r²SCAN run on Y3Pd12Ga (P4/mmm) finished: D(EF) = 0.57 per eV per atom
r2SCAN+rVV10 run on TlMgRb2Sb2 (Ibam) finished: principal component of the electric field gradient at the rubidium site = -0.70 ×10²¹ V/m², EFG asymmetry parameter η at the Rb site = 0.28, absolute value of eQV_zz/h at the rubidium nucleus = 2.25 MHz, max. NQR freq. (Rb) = 1.14 MHz, principal component of the electric field gradient at the magnesium site = 0.31 ×10²¹ V/m², EFG asymmetry parameter η at the Mg site = 0.12
r2SCAN shifted to the HSE06 gap run on Cs2RuF6 (I4/mmm) finished: static refractive index n(0) = 1.54, ion-clamped dielectric constant = 2.38, index of refraction n for 589 nm light = 1.56, birefringence Δn at long wavelengths = 0.015, Δn at 589 nm = 0.016, threshold energy for direct absorption of 1 per micrometer = 4.16 eV
r²SCAN run on calcium sulfosilicate (Pnma) finished: shear elastic modulus = 40.7 GPa, E-modulus = 104 GPa, Poisson coefficient = 0.28, calculated density = 2.99 g/cc, modulus of hydrostatic compression = 77.3 GPa, universal anisotropy factor AU = 0.26 [measured: density = 2.969 g/cm³ (ternesite, X-ray)]
r²SCAN run on Ir5CoFe2 (I4/mmm) finished: calculated band gap = 0.00 eV
r2SCAN+rVV10 run on ordered W0.75Mo0.25Te1.5Se0.5 (P3m1) finished: calculated smallest valence-to-conduction band separation at the same k-point = 0.37 eV, calculated band gap in the presence of spin-orbit coupling = 0.17 eV
r²SCAN run on LuHS (P-6m2) finished: band center ε_3p − E_VBM of occupied S states = -3.25 eV
HSE06 run on PuFePbO6 (P-31c) finished: maximum absolute site-projected moment within Fe spheres = 4.00 μ_B, maximum absolute site-projected moment within Pu spheres = 1.34 μ_B, maximum absolute site-projected moment within O spheres = 0.19 μ_B
r2SCAN+rVV10 run on FrCuNpSe3 (Cmcm), 237Np Mössbauer spectrum finished: Np isomer shift δ (vs. NpAl2) = 3 mm/s
r2SCAN+rVV10 run on RbCuPaS3 (Cmcm) finished: absolute value of eQV_zz/h at the copper nucleus = 3.79 MHz, max. NQR freq. (Cu) = 2.04 MHz
r2SCAN+SOC run on Sr2VP3O12 (C2/c) finished: spin splitting of the valence band = 0.00 meV, VB spin-splitting coefficient α = 0.00 eV Å, spin splitting ΔCB = 0.00 meV, spin-splitting parameter α of the conduction band = 0.00 eV Å
r2SCAN+rVV10 run on niobium trisulfide (P21/m) finished: bulk modulus K = 57 GPa
r2SCAN+U+rVV10 run on RbTl2MnBr6 (P1) finished: Mn spin moment magnitude (with SOC) = 4.02 μ_B, spin contribution to the total magnetic moment with SOC = 4.01 μB per formula unit
HSE06 run on PuFeF6 (P-1) finished: maximum absolute site-projected moment within Pu spheres = 3.96 μ_B, maximum absolute site-projected moment within Fe spheres = 3.88 μ_B
r²SCAN run on Ni12Ca (I4/mmm) finished: first-neighbor distance r(Ni–Ni) = 2.32 Å, NN Ca–Ni separation = 2.91 Å
r2SCAN+rVV10 run on CdYbBaSb2 (Cmc21) finished: C11 = 86.4 GPa, C12 = 39.5 GPa, C13 = 21.9 GPa, C22 = 70.9 GPa, C23 = 14.6 GPa, C33 = 69.1 GPa
r²SCAN run on Pd3NaSi2 (Imm2) finished: Pd-4d N(EF) per eV per Pd atom = 0.15, Si-3p N(EF) per eV per Si atom = 0.23
r2SCAN+U run on Cu2CeNaF8 (I422) finished: density of states effective mass for electrons = 8.0 m0, effective density of states in the conduction band at 300 K = 5.6e+20 per cm³, energy difference from the first conduction band to the next with the same spin = 0.08 eV, hole effective mass mh* = 49 m0, hole density-of-states effective mass = 21 m0, Nv at 300 K = 2.4e+21 per cm³
r2SCAN+rVV10 shifted to the HSE06 gap run on In2Mg3Se6 (R3) finished: n⊥c (λ = 589 nm) = 2.52, index of refraction for c-polarized light (589 nm) = 2.51
r²SCAN run on Al6Pt3Ca (P21/m) finished: real part of the dielectric function at 633 nm = -1.5, imaginary relative permittivity (2nk) at 633 nm = 15
r2SCAN+U shifted to the HSE06 gap run on NiZn2AsO6 (C2/c) finished: refractive index at 589 nm for light polarized at 36° to a = 2.03, refractive index n for 589 nm light polarised at 31° to the c axis = 2.34, refractive index nb at 589 nm = 2.47
HSE06 run on AgIBr (P-1) finished: calculated band gap = 1.60 eV
r2SCAN+U run on Ga4VO8 (C2/m) finished: first-order pressure coefficient of the electronic gap = 3.4 meV/GPa, calculated slope of Eg versus the natural logarithm of volume = -0.56 eV, calculated logarithmic volume derivative of the minimum direct bandgap = -0.67 eV, fractional change in magnetic moment per fractional change in volume = 0.34, modulus of hydrostatic compression = 166 GPa
r²SCAN run on BaPt5Au7 (Imm2) finished: average interband dielectric loss factor ε″ over the 800–2500 nm band = 41